CSi9 (space group I-4) by DFT (PBEsol) -> bulk modulus B_0 109 GPa